Relaxed structures from a DFT study of these cases:
- the reaction Hf(NMe2)* + F* + HNMe2(g) → Hf(NMe2)2* + HF(g) at a top Hf atom (originally bonded to 6 F) on amorphous HfOF2
- the reaction Hf(NMe2)2* + 2 F* → Hf vacancy + HfF2(NMe2)2(g) at a top Hf atom (originally bonded to 6 F) on amorphous HfOF2
- the reaction Hf* + 4 F* → Hf vacancy + HfF4(g) at a top Hf atom (originally bonded to 6 F) on amorphous HfOF2
- the reaction Hf* + 4 F* + 2 HNMe2(g) → Hf vacancy + HfF2(NMe2)2(g) + 2 HF(g) at a top Hf atom (originally bonded to 6 F) on amorphous HfOF2
- the reaction Hf(NMe2)* + F* + Ga(NMe2)3(g) → Hf(NMe2)2* + GaF(NMe2)2(g) at a top Hf atom (originally bonded to 6 F) on amorphous HfOF2
- the reaction Hf* + 4 F* + 2 Ga(NMe2)3(g) → Hf vacancy + HfF2(NMe2)2(g) + 2 GaF(NMe2)2(g) at a top Hf atom (originally bonded to 6 F) on amorphous HfOF2
- a top Hf atom (originally bonded to 6 F) carrying 1 NMe2 (the surface has 1 F fewer) on amorphous HfOF2
- a top Hf atom (originally bonded to 6 F) carrying 2 NMe2 (the surface has 2 F fewer) on amorphous HfOF2

They can include metastable forms and reference structures, such as a clean host or a free molecule. Learned potentials proposed many of the starting structures, and made any amorphous part.

A slab (C4F50H12Hf26N2O26), relaxed in r2SCAN+rVV10 with the first 36 atoms held:
120
Lattice="11.8 0 0 0 11.8 0 0 0 32.5" pbc="T T F"
F 8.302 3.018 6
F 3.425 2.494 6.614
F 1.346 1.052 7.099
F 0.21 4.776 7.08
F 6.943 0.965 7.198
F 10.165 1.207 7.404
F 5.303 10.45 7.397
O 11.278 10.572 7.471
O 2.032 9.123 7.688
Hf 8.49 2.426 7.787
F 11.496 7.227 7.981
Hf 2.991 1.745 8.289
F 5.58 5.36 8.307
F 3.144 11.524 8.331
F 10.253 3.521 8.374
Hf 11.736 0.439 8.486
Hf 0.27 9.194 8.462
Hf 3.799 9.376 8.499
O 4.122 7.472 8.623
O 7.626 3.801 8.783
Hf 11.379 5.32 8.775
F 4.939 1.356 8.904
F 7.758 10.149 8.856
Hf 6.371 11.631 8.862
F 3.465 3.66 9.016
F 1.748 5.72 8.99
F 9.46 5.774 9.131
O 8.056 1.02 9.328
O 1.35 1.747 9.431
Hf 3.831 5.732 9.371
F 10.28 8.85 9.618
Hf 7.201 5.455 9.745
O 7.505 7.398 9.68
O 0.691 10.729 9.743
O 5.174 10.18 9.813
O 10.751 1.074 10.111
F 0.102 4.145 10.303
F 2.733 9.271 10.293
Hf 8.417 8.894 10.489
F 11.515 6.673 10.554
O 5.391 5.476 10.723
F 6.325 0.149 10.906
F 9.149 10.899 10.983
Hf 8.917 1.124 11.136
F 3.442 11.652 11.101
Hf 0.331 2.276 11.202
F 3.136 6.346 11.173
F 9.829 2.904 11.351
F 7.267 2.467 11.506
F 8.009 5.128 11.566
Hf 1.58 10.559 11.613
O 2.161 2.99 11.674
F 4.776 8.2 11.689
O 7.024 9.559 11.784
Hf 5.078 10.381 11.865
O 0.456 9.036 12.146
F 4.752 2.533 12.164
O 9.219 8.122 12.161
O 0.84 0.527 12.252
Hf 4.904 6.278 12.547
Hf 11.16 7.365 12.452
F 10.25 0.767 12.837
F 7.843 0.669 12.92
O 3.177 10.09 12.904
F 5.354 0.297 13.139
O 11.698 2.958 13.095
O 10.077 5.626 13.116
O 6.744 6.88 13.122
F 6.145 4.416 13.173
Hf 3.099 3.082 13.294
O 0.749 6.086 13.306
Hf 6.434 2.12 13.388
O 3.564 5.006 13.399
Hf 7.505 8.739 13.597
F 8.135 3.228 13.793
Hf 8.103 5.4 13.792
O 5.604 9.509 13.826
F 8.827 10.312 13.87
O 4.021 7.281 14.14
Hf 0 1.099 14.155
F 2.073 1.603 14.332
Hf 11.392 4.584 14.272
F 10.998 8.113 14.406
F 4.782 2.575 14.563
Hf 3.718 9.201 14.561
F 1.75 4.07 14.656
Hf 2.326 6.229 14.701
F 8.571 7.286 14.679
O 0.614 11.106 14.799
O 1.869 8.278 15.035
F 10.032 0.67 15.315
F 9.641 4.618 15.285
H 5.58 11.387 15.338
N 7.004 1.157 15.431
F 7.115 5.228 15.427
F 11.564 2.658 15.501
Hf 0.263 9.4 15.595
F 7.405 9.552 15.664
F 0.403 5.783 15.761
Hf 8.468 11.287 15.786
C 5.855 0.4 16.001
H 4.978 1.033 16.146
F 10.128 9.923 16.058
H 8.266 2.727 16.152
F 3.76 10.151 16.23
H 6.541 3.08 16.275
C 7.292 2.289 16.363
F 3.045 5.757 16.398
H 6.104 11.791 16.99
H 7.277 1.931 17.396
F 0.653 9.436 17.446
H 9.874 1.258 17.767
N 8.511 11.439 17.768
H 7.255 9.79 18.157
C 9.459 0.514 18.45
C 7.945 10.454 18.679
H 10.289 11.735 18.874
H 8.732 9.84 19.134
H 8.966 1.05 19.269
H 7.395 10.951 19.487

A slab (C4F50H12Hf26N2O26), relaxed in r2SCAN+rVV10 with the first 36 atoms held:
120
Lattice="11.8 0 0 0 11.8 0 0 0 32.5" pbc="T T F"
F 8.302 3.018 6
F 3.425 2.494 6.614
F 1.346 1.052 7.099
F 0.21 4.776 7.08
F 6.943 0.965 7.198
F 10.165 1.207 7.404
F 5.303 10.45 7.397
O 11.278 10.572 7.471
O 2.032 9.123 7.688
Hf 8.49 2.426 7.787
F 11.496 7.227 7.981
Hf 2.991 1.745 8.289
F 5.58 5.36 8.307
F 3.144 11.524 8.331
F 10.253 3.521 8.374
Hf 11.736 0.439 8.486
Hf 0.27 9.194 8.462
Hf 3.799 9.376 8.499
O 4.122 7.472 8.623
O 7.626 3.801 8.783
Hf 11.379 5.32 8.775
F 4.939 1.356 8.904
F 7.758 10.149 8.856
Hf 6.371 11.631 8.862
F 3.465 3.66 9.016
F 1.748 5.72 8.99
F 9.46 5.774 9.131
O 8.056 1.02 9.328
O 1.35 1.747 9.431
Hf 3.831 5.732 9.371
F 10.28 8.85 9.618
Hf 7.201 5.455 9.745
O 7.505 7.398 9.68
O 0.691 10.729 9.743
O 5.174 10.18 9.813
O 10.751 1.074 10.111
F 0.125 4.134 10.291
F 2.733 9.268 10.293
Hf 8.42 8.904 10.457
F 11.48 6.668 10.585
O 5.383 5.476 10.726
F 6.292 0.158 10.902
F 9.144 10.892 10.968
Hf 8.927 1.133 11.132
F 3.447 11.641 11.102
Hf 0.345 2.267 11.217
F 3.115 6.323 11.179
F 9.804 2.925 11.321
F 7.248 2.454 11.532
F 7.999 5.107 11.562
Hf 1.573 10.554 11.616
O 2.172 2.97 11.741
F 4.771 8.191 11.692
O 7.008 9.557 11.747
Hf 5.062 10.371 11.864
O 0.438 9.033 12.138
F 4.757 2.463 12.2
O 9.19 8.167 12.171
O 0.864 0.522 12.255
Hf 11.141 7.374 12.486
Hf 4.851 6.258 12.555
F 10.285 0.754 12.744
F 7.863 0.607 12.875
O 3.18 10.078 12.898
O 11.663 2.963 13.086
O 10.051 5.632 13.129
O 6.699 6.791 13.125
F 5.372 0.22 13.172
F 6.157 4.313 13.186
O 0.724 6.118 13.329
Hf 6.447 2.045 13.393
Hf 3.125 3.051 13.357
O 3.573 4.982 13.452
Hf 7.461 8.659 13.493
F 8.143 3.153 13.844
Hf 8.076 5.321 13.814
O 5.618 9.441 13.875
O 3.959 7.296 14.123
Hf 11.775 1.101 14.162
Hf 11.376 4.578 14.28
F 2.053 1.613 14.373
F 10.925 8.216 14.431
F 8.381 10.17 14.44
F 4.826 2.447 14.604
Hf 3.693 9.228 14.578
F 1.727 4.089 14.656
Hf 2.292 6.257 14.733
F 8.523 7.25 14.652
O 0.608 11.106 14.804
O 1.828 8.317 15.075
F 10.042 0.679 15.151
F 7.107 1.06 15.175
F 9.621 4.614 15.288
F 11.563 2.686 15.495
F 7.1 5.162 15.451
Hf 0.208 9.452 15.666
F 0.366 5.791 15.773
F 3.712 10.284 16.174
Hf 8.444 11.542 16.206
F 10.115 10.147 16.311
F 3.012 5.804 16.432
H 8.923 2.604 16.478
H 6.332 8.401 16.596
H 8.115 8.426 16.552
C 7.241 8.797 17.087
N 7.239 10.241 17.158
C 9.014 2.353 17.535
F 0.7 9.451 17.49
N 8.764 0.936 17.771
H 5.237 10.365 17.826
H 10.022 2.643 17.856
H 6.205 0.009 18.126
H 8.288 2.968 18.081
H 7.261 8.346 18.088
C 6.233 10.718 18.105
H 6.454 10.36 19.119
C 8.842 0.605 19.181
H 8.689 11.337 19.334
H 9.826 0.871 19.587
H 8.086 1.154 19.759

A slab (C4F50H12Hf26N2O26), relaxed in r2SCAN+rVV10 with the first 36 atoms held:
120
Lattice="11.8 0 0 0 11.8 0 0 0 32.5" pbc="T T F"
F 8.302 3.018 6
F 3.425 2.494 6.614
F 1.346 1.052 7.099
F 0.21 4.776 7.08
F 6.943 0.965 7.198
F 10.165 1.207 7.404
F 5.303 10.45 7.397
O 11.278 10.572 7.471
O 2.032 9.123 7.688
Hf 8.49 2.426 7.787
F 11.496 7.227 7.981
Hf 2.991 1.745 8.289
F 5.58 5.36 8.307
F 3.144 11.524 8.331
F 10.253 3.521 8.374
Hf 11.736 0.439 8.486
Hf 0.27 9.194 8.462
Hf 3.799 9.376 8.499
O 4.122 7.472 8.623
O 7.626 3.801 8.783
Hf 11.379 5.32 8.775
F 4.939 1.356 8.904
F 7.758 10.149 8.856
Hf 6.371 11.631 8.862
F 3.465 3.66 9.016
F 1.748 5.72 8.99
F 9.46 5.774 9.131
O 8.056 1.02 9.328
O 1.35 1.747 9.431
Hf 3.831 5.732 9.371
F 10.28 8.85 9.618
Hf 7.201 5.455 9.745
O 7.505 7.398 9.68
O 0.691 10.729 9.743
O 5.174 10.18 9.813
O 10.751 1.074 10.111
F 0.119 4.136 10.294
F 2.726 9.266 10.286
Hf 8.413 8.893 10.512
F 11.507 6.664 10.572
O 5.389 5.476 10.726
F 6.289 0.165 10.903
F 9.156 10.893 10.969
Hf 8.94 1.123 11.115
F 3.432 11.64 11.113
Hf 0.349 2.274 11.211
F 3.126 6.323 11.18
F 9.813 2.915 11.34
F 7.251 2.485 11.491
F 8.004 5.113 11.568
Hf 1.566 10.554 11.61
O 2.175 2.981 11.725
F 4.787 8.185 11.671
O 7.026 9.56 11.816
Hf 5.084 10.355 11.86
O 0.446 9.028 12.144
O 0.84 0.527 12.247
F 4.755 2.501 12.152
O 9.226 8.111 12.163
Hf 11.145 7.363 12.465
Hf 4.889 6.276 12.555
F 7.835 0.633 12.843
F 10.248 0.766 12.807
O 3.167 10.039 12.875
O 11.684 2.96 13.088
O 10.077 5.591 13.104
F 5.335 0.253 13.152
F 6.162 4.343 13.156
O 6.719 6.839 13.16
Hf 6.423 2.065 13.312
Hf 3.122 3.057 13.339
O 0.741 6.097 13.332
O 3.597 4.981 13.44
Hf 7.475 8.704 13.662
Hf 8.095 5.33 13.789
O 5.584 9.504 13.835
F 8.085 3.122 13.883
F 8.795 10.276 13.929
O 3.973 7.306 14.11
Hf 11.777 1.106 14.158
F 2.062 1.599 14.349
Hf 11.388 4.575 14.28
F 10.97 8.179 14.438
F 4.849 2.456 14.577
F 8.617 7.203 14.608
Hf 3.687 9.249 14.559
F 1.757 4.068 14.66
Hf 2.322 6.229 14.71
O 0.579 11.101 14.757
F 7.083 0.846 15.125
O 1.854 8.271 15.057
F 10.038 0.695 15.262
F 9.618 4.59 15.268
F 7.105 5.198 15.429
F 11.574 2.678 15.499
Hf 0.29 9.42 15.608
F 0.393 5.769 15.778
Hf 8.462 11.28 15.822
N 7.371 9.353 15.961
F 3.256 10.448 16.022
H 5.633 10.595 16.049
F 10.125 10.08 16.162
F 3.046 5.803 16.422
H 5.355 8.87 16.46
C 6.068 9.717 16.528
H 8.959 8.085 16.621
H 7.346 7.463 16.943
C 7.956 8.37 16.913
H 6.629 1.133 17.478
F 0.578 9.423 17.482
H 6.146 9.93 17.599
N 8.368 11.746 17.76
H 7.993 8.806 17.916
C 7.32 0.832 18.267
H 10.042 10.675 18.471
H 7.757 1.741 18.695
C 9.262 11.342 18.835
H 6.741 0.333 19.054
H 9.741 0.421 19.283
H 8.708 10.828 19.63

A slab (C4F50H12Hf26N2O26), relaxed in r2SCAN+rVV10 with the first 36 atoms held:
120
Lattice="11.8 0 0 0 11.8 0 0 0 32.5" pbc="T T F"
F 8.302 3.018 6
F 3.425 2.494 6.614
F 1.346 1.052 7.099
F 0.21 4.776 7.08
F 6.943 0.965 7.198
F 10.165 1.207 7.404
F 5.303 10.45 7.397
O 11.278 10.572 7.471
O 2.032 9.123 7.688
Hf 8.49 2.426 7.787
F 11.496 7.227 7.981
Hf 2.991 1.745 8.289
F 5.58 5.36 8.307
F 3.144 11.524 8.331
F 10.253 3.521 8.374
Hf 11.736 0.439 8.486
Hf 0.27 9.194 8.462
Hf 3.799 9.376 8.499
O 4.122 7.472 8.623
O 7.626 3.801 8.783
Hf 11.379 5.32 8.775
F 4.939 1.356 8.904
F 7.758 10.149 8.856
Hf 6.371 11.631 8.862
F 3.465 3.66 9.016
F 1.748 5.72 8.99
F 9.46 5.774 9.131
O 8.056 1.02 9.328
O 1.35 1.747 9.431
Hf 3.831 5.732 9.371
F 10.28 8.85 9.618
Hf 7.201 5.455 9.745
O 7.505 7.398 9.68
O 0.691 10.729 9.743
O 5.174 10.18 9.813
O 10.751 1.074 10.111
F 0.127 4.134 10.29
F 2.734 9.266 10.294
Hf 8.42 8.906 10.456
F 11.475 6.666 10.589
O 5.383 5.478 10.725
F 6.281 0.163 10.899
F 9.148 10.894 10.965
Hf 8.931 1.137 11.128
F 3.44 11.636 11.101
Hf 0.344 2.268 11.218
F 3.115 6.316 11.181
F 9.808 2.93 11.319
F 7.25 2.461 11.528
F 7.999 5.112 11.564
Hf 1.573 10.551 11.62
O 2.172 2.969 11.742
F 4.769 8.185 11.688
O 7.007 9.56 11.743
Hf 5.054 10.365 11.864
O 0.438 9.029 12.139
F 4.754 2.467 12.196
O 9.189 8.177 12.177
O 0.861 0.521 12.255
Hf 11.139 7.373 12.488
Hf 4.854 6.253 12.558
F 10.281 0.768 12.748
F 7.858 0.598 12.851
O 3.176 10.079 12.907
O 11.666 2.963 13.09
O 10.046 5.634 13.137
O 6.7 6.803 13.126
F 5.356 0.217 13.164
F 6.145 4.339 13.178
O 0.719 6.118 13.337
Hf 6.443 2.031 13.38
Hf 3.123 3.053 13.358
O 3.566 4.984 13.455
Hf 7.46 8.667 13.491
F 8.116 3.156 13.849
Hf 8.069 5.325 13.818
O 5.612 9.438 13.861
O 3.956 7.296 14.123
Hf 11.781 1.098 14.163
Hf 11.367 4.573 14.288
F 2.059 1.613 14.378
F 10.922 8.225 14.431
F 8.305 10.225 14.458
F 4.833 2.456 14.599
Hf 3.699 9.224 14.588
F 1.722 4.087 14.66
Hf 2.289 6.254 14.736
F 8.523 7.261 14.655
O 0.634 11.098 14.799
F 7.092 1.017 15.132
O 1.831 8.317 15.093
F 10.088 0.624 15.158
F 9.606 4.599 15.287
F 11.55 2.682 15.499
F 7.086 5.182 15.453
Hf 0.212 9.454 15.664
F 0.359 5.787 15.779
F 3.807 10.228 16.214
Hf 8.437 11.548 16.22
F 10.106 10.139 16.322
F 3.008 5.797 16.434
H 7.89 8.526 16.368
H 6.123 8.59 16.64
H 7.511 2.918 16.852
C 7.109 8.889 17.036
N 7.202 10.32 17.242
N 8.525 1.224 17.537
F 0.69 9.49 17.494
C 8.142 2.607 17.683
H 9.02 3.265 17.699
H 7.236 8.34 17.978
H 5.297 10.472 18.136
C 6.341 10.721 18.351
H 9.665 11.483 18.448
H 6.41 11.795 18.517
C 9.373 0.735 18.614
H 7.585 2.767 18.616
H 10.303 1.311 18.698
H 6.63 10.202 19.274
H 8.853 0.756 19.581

A slab (C4F50H12Hf26N2O26), relaxed in r2SCAN+rVV10 with the first 36 atoms held:
120
Lattice="11.8 0 0 0 11.8 0 0 0 32.5" pbc="T T F"
F 8.302 3.018 6
F 3.425 2.494 6.614
F 1.346 1.052 7.099
F 0.21 4.776 7.08
F 6.943 0.965 7.198
F 10.165 1.207 7.404
F 5.303 10.45 7.397
O 11.278 10.572 7.471
O 2.032 9.123 7.688
Hf 8.49 2.426 7.787
F 11.496 7.227 7.981
Hf 2.991 1.745 8.289
F 5.58 5.36 8.307
F 3.144 11.524 8.331
F 10.253 3.521 8.374
Hf 11.736 0.439 8.486
Hf 0.27 9.194 8.462
Hf 3.799 9.376 8.499
O 4.122 7.472 8.623
O 7.626 3.801 8.783
Hf 11.379 5.32 8.775
F 4.939 1.356 8.904
F 7.758 10.149 8.856
Hf 6.371 11.631 8.862
F 3.465 3.66 9.016
F 1.748 5.72 8.99
F 9.46 5.774 9.131
O 8.056 1.02 9.328
O 1.35 1.747 9.431
Hf 3.831 5.732 9.371
F 10.28 8.85 9.618
Hf 7.201 5.455 9.745
O 7.505 7.398 9.68
O 0.691 10.729 9.743
O 5.174 10.18 9.813
O 10.751 1.074 10.111
F 0.092 4.186 10.311
F 2.787 9.281 10.306
F 11.436 6.589 10.535
Hf 8.42 8.897 10.478
O 5.413 5.473 10.753
F 6.394 0.099 10.889
F 9.17 10.876 11.018
Hf 8.931 1.104 11.123
Hf 0.366 2.322 11.146
F 3.141 6.322 11.187
F 3.427 11.598 11.156
F 9.832 2.874 11.432
F 7.262 2.501 11.508
F 8.05 5.048 11.541
O 2.203 3.108 11.619
F 4.835 8.154 11.678
Hf 1.572 10.499 11.737
O 0.556 8.76 11.84
O 7.047 9.47 11.813
Hf 5.047 10.302 11.869
O 0.933 0.642 12.061
F 4.761 2.558 12.122
O 9.235 8.088 12.192
Hf 11.233 7.312 12.424
Hf 4.871 6.296 12.583
F 7.85 0.674 12.856
O 3.251 9.972 12.93
F 5.332 0.252 13.01
F 10.227 0.703 12.973
O 10.125 5.396 12.973
O 0.004 2.884 13.081
O 6.766 6.724 13.196
Hf 6.383 2.041 13.33
Hf 3.083 3.064 13.264
F 6.21 4.331 13.339
O 3.594 4.985 13.449
O 0.725 6.024 13.371
Hf 8.262 5.227 13.597
Hf 7.617 8.569 13.574
O 0.607 10.703 13.659
F 8.097 3.119 13.923
O 5.688 9.458 13.898
Hf 0.141 0.926 13.99
O 3.963 7.345 14.112
F 2.14 1.483 14.285
Hf 11.399 4.431 14.3
F 11.032 8.327 14.275
F 8.152 10.452 14.299
F 4.753 2.487 14.53
F 8.707 6.948 14.604
F 1.754 3.978 14.671
Hf 2.323 6.202 14.725
Hf 3.707 9.273 14.782
F 6.725 0.928 15.051
O 1.863 8.18 15.125
F 9.517 4.59 15.217
Hf 0.452 9.615 15.347
F 4.542 11.284 15.296
F 11.352 2.517 15.373
F 7.37 8.738 15.664
Hf 6.453 10.641 15.666
F 11.563 11.662 15.73
F 0.372 5.607 15.795
F 2.246 10.469 15.856
H 5.61 7.253 16.265
F 3.064 5.683 16.406
N 4.898 9.219 16.648
F 11.234 9.274 16.929
C 5.313 7.88 17.104
N 7.353 11.062 17.398
H 6.05 0.93 17.492
H 4.485 7.381 17.617
H 8.725 9.496 17.647
H 4.067 10.949 17.574
H 6.161 7.947 17.794
C 4.343 9.925 17.821
C 6.873 0.47 18.052
H 7.669 1.221 18.131
H 3.445 9.419 18.195
C 8.393 10.398 18.157
H 9.265 11.051 18.282
H 5.082 9.943 18.63
H 6.5 0.255 19.061
H 8.035 10.124 19.159

A slab (C4F50H12Hf26N2O26), relaxed in r2SCAN+rVV10 with the first 36 atoms held:
120
Lattice="11.8 0 0 0 11.8 0 0 0 32.5" pbc="T T F"
F 8.302 3.018 6
F 3.425 2.494 6.614
F 1.346 1.052 7.099
F 0.21 4.776 7.08
F 6.943 0.965 7.198
F 10.165 1.207 7.404
F 5.303 10.45 7.397
O 11.278 10.572 7.471
O 2.032 9.123 7.688
Hf 8.49 2.426 7.787
F 11.496 7.227 7.981
Hf 2.991 1.745 8.289
F 5.58 5.36 8.307
F 3.144 11.524 8.331
F 10.253 3.521 8.374
Hf 11.736 0.439 8.486
Hf 0.27 9.194 8.462
Hf 3.799 9.376 8.499
O 4.122 7.472 8.623
O 7.626 3.801 8.783
Hf 11.379 5.32 8.775
F 4.939 1.356 8.904
F 7.758 10.149 8.856
Hf 6.371 11.631 8.862
F 3.465 3.66 9.016
F 1.748 5.72 8.99
F 9.46 5.774 9.131
O 8.056 1.02 9.328
O 1.35 1.747 9.431
Hf 3.831 5.732 9.371
F 10.28 8.85 9.618
Hf 7.201 5.455 9.745
O 7.505 7.398 9.68
O 0.691 10.729 9.743
O 5.174 10.18 9.813
O 10.751 1.074 10.111
F 0.14 4.192 10.298
F 2.779 9.3 10.302
F 11.435 6.589 10.534
Hf 8.418 8.902 10.48
O 5.401 5.493 10.763
F 6.391 0.095 10.893
F 9.154 10.88 11.016
Hf 8.932 1.12 11.134
Hf 0.365 2.326 11.138
F 3.112 6.363 11.168
F 3.454 11.633 11.155
F 9.862 2.897 11.362
F 7.293 2.452 11.534
O 2.227 3.078 11.633
F 8.004 5.005 11.556
F 4.792 8.228 11.647
Hf 1.567 10.505 11.732
O 0.555 8.763 11.838
O 7.035 9.454 11.818
Hf 5.055 10.358 11.87
O 0.941 0.645 12.049
F 4.877 2.684 12.181
O 9.223 8.073 12.189
Hf 11.234 7.312 12.422
Hf 4.813 6.4 12.547
F 7.866 0.613 12.892
F 10.251 0.718 12.938
O 3.249 10.022 12.93
O 10.15 5.39 12.963
F 5.396 0.277 13.051
O 11.796 2.89 13.066
O 6.725 6.666 13.169
Hf 3.155 3.083 13.251
O 3.649 5.021 13.442
O 0.741 6.041 13.366
Hf 6.482 2.028 13.451
Hf 8.289 5.187 13.597
Hf 7.59 8.512 13.561
F 8.374 3.065 13.702
O 0.599 10.708 13.651
F 6.364 4.176 13.766
O 5.673 9.479 13.903
Hf 0.17 0.941 13.977
O 3.923 7.4 14.098
F 2.151 1.506 14.256
Hf 11.42 4.431 14.287
F 11.022 8.331 14.268
F 8.145 10.388 14.331
F 4.711 2.338 14.525
F 1.785 3.997 14.629
F 8.703 6.926 14.576
Hf 2.323 6.218 14.732
Hf 3.662 9.313 14.785
H 9.003 0.757 14.906
F 9.532 4.587 15.227
O 1.843 8.198 15.156
Hf 0.419 9.63 15.347
F 4.558 11.304 15.273
N 6.969 1.057 15.44
F 11.395 2.533 15.372
F 7.302 8.64 15.622
Hf 6.437 10.591 15.644
C 8.429 1.13 15.747
F 11.547 11.686 15.71
F 0.401 5.607 15.789
F 2.216 10.512 15.839
H 8.733 2.159 15.953
H 5.496 7.259 16.309
F 3.094 5.676 16.39
H 8.666 0.532 16.631
H 5.208 1.503 16.571
C 6.278 1.696 16.599
H 6.423 2.783 16.598
N 4.847 9.256 16.647
F 11.171 9.312 16.905
C 5.232 7.918 17.135
F 7.149 10.739 17.408
H 6.693 1.309 17.532
H 4.064 11.031 17.534
H 4.397 7.461 17.674
H 6.092 7.983 17.809
C 4.318 10.008 17.808
H 3.412 9.532 18.198
H 5.065 10.032 18.607

A slab (C4F50H12Hf26N2O26), relaxed in r2SCAN+rVV10 with the first 36 atoms held:
120
Lattice="11.8 0 0 0 11.8 0 0 0 32.5" pbc="T T F"
F 8.302 3.018 6
F 3.425 2.494 6.614
F 1.346 1.052 7.099
F 0.21 4.776 7.08
F 6.943 0.965 7.198
F 10.165 1.207 7.404
F 5.303 10.45 7.397
O 11.278 10.572 7.471
O 2.032 9.123 7.688
Hf 8.49 2.426 7.787
F 11.496 7.227 7.981
Hf 2.991 1.745 8.289
F 5.58 5.36 8.307
F 3.144 11.524 8.331
F 10.253 3.521 8.374
Hf 11.736 0.439 8.486
Hf 0.27 9.194 8.462
Hf 3.799 9.376 8.499
O 4.122 7.472 8.623
O 7.626 3.801 8.783
Hf 11.379 5.32 8.775
F 4.939 1.356 8.904
F 7.758 10.149 8.856
Hf 6.371 11.631 8.862
F 3.465 3.66 9.016
F 1.748 5.72 8.99
F 9.46 5.774 9.131
O 8.056 1.02 9.328
O 1.35 1.747 9.431
Hf 3.831 5.732 9.371
F 10.28 8.85 9.618
Hf 7.201 5.455 9.745
O 7.505 7.398 9.68
O 0.691 10.729 9.743
O 5.174 10.18 9.813
O 10.751 1.074 10.111
F 0.104 4.178 10.3
F 2.805 9.266 10.322
Hf 8.427 8.904 10.436
F 11.367 6.555 10.582
O 5.417 5.477 10.741
F 6.25 0.192 10.877
F 9.204 10.879 10.981
Hf 8.951 1.101 11.118
Hf 0.366 2.32 11.155
F 3.175 6.314 11.196
F 3.375 11.572 11.16
F 9.829 2.886 11.428
F 8.046 5.044 11.542
F 7.297 2.471 11.563
O 2.193 3.088 11.632
F 4.903 8.108 11.676
O 7.024 9.557 11.724
Hf 4.967 10.249 11.835
Hf 1.535 10.48 11.754
O 0.51 8.758 11.852
O 0.89 0.628 12.063
F 4.74 2.469 12.084
O 9.216 8.17 12.193
Hf 11.189 7.303 12.462
Hf 4.966 6.242 12.612
F 7.797 0.506 12.775
O 3.213 9.905 12.925
F 5.18 0.143 13.038
F 10.187 0.726 13.01
O 11.754 2.891 13.078
F 6.105 4.426 13.208
O 6.903 6.766 13.216
Hf 6.313 1.825 13.268
Hf 3.1 3.053 13.261
O 9.985 5.634 13.297
O 0.705 5.995 13.333
O 3.597 4.972 13.416
Hf 7.574 8.658 13.435
O 0.618 10.694 13.679
Hf 8.114 5.044 13.754
O 5.681 9.46 13.853
Hf 0.135 0.915 14.005
F 7.831 2.978 14.022
O 3.996 7.313 14.097
F 2.155 1.458 14.243
Hf 11.402 4.421 14.324
F 10.973 8.317 14.322
F 8.186 10.43 14.339
F 4.787 2.457 14.499
F 1.772 3.967 14.647
Hf 2.332 6.181 14.669
Hf 3.707 9.225 14.784
F 6.684 0.743 15.01
O 1.856 8.155 15.069
F 9.592 4.128 15.15
F 11.555 2.446 15.414
Hf 0.451 9.588 15.359
F 4.565 11.167 15.391
F 7.62 5.692 15.464
F 7.464 8.577 15.524
Hf 6.489 10.496 15.706
F 11.515 11.612 15.724
F 0.384 5.597 15.789
F 2.251 10.413 15.885
H 5.738 7.098 16.149
F 3.045 5.677 16.361
N 4.963 9.028 16.609
C 5.419 7.681 17.008
F 11.312 9.232 16.985
N 7.4 10.89 17.43
H 6.063 0.733 17.519
H 4.608 7.144 17.506
H 4.094 10.694 17.627
H 6.268 7.748 17.697
H 8.809 9.356 17.653
C 4.401 9.667 17.82
C 6.888 0.284 18.088
H 7.667 1.052 18.178
H 3.523 9.116 18.178
C 8.465 10.249 18.172
H 9.324 10.922 18.286
H 5.147 9.666 18.622
H 6.506 0.055 19.091
H 8.127 9.961 19.176
